Computed values

At the PBE0-D3(BJ) level, gaseous Ti(OMe)3(OEt) shows a μ of 1.90 D, an energy of the highest occupied molecular orbital of -7.52 eV, a calculated frontier orbital energy gap of 6.87 eV, a vibrational zero-point energy of 512.0 kJ/mol, a S°_298 of 551 J/(mol K) and a harmonic wavenumber of the strongest infrared band of 1189 cm⁻¹. At the PBE0-D3(BJ) level, gaseous Pb(OEt)2 shows a μ of 2.67 D, an energy of the highest occupied molecular orbital of -7.14 eV, a calculated frontier orbital energy gap of 5.08 eV, a vibrational zero-point energy of 364.4 kJ/mol, a S°_298 of 437 J/(mol K) and a harmonic wavenumber of the strongest infrared band of 1128 cm⁻¹. At the ωB97X-D3(BJ) level, gaseous Hf(OSiH2OSiH2OSiH2OCH3)(CH3O)2Cp (remark: a species has a lower, rearranged form) shows a μ of 3.24 D. According to PBE0-D3(BJ), gaseous LaCl2(OEt) has a μ of 4.69 D, an energy of the highest occupied molecular orbital of -8.09 eV, a calculated frontier orbital energy gap of 6.11 eV, a vibrational zero-point energy of 186.8 kJ/mol, a S°_298 of 430 J/(mol K) and a harmonic wavenumber of the strongest infrared band of 1158 cm⁻¹.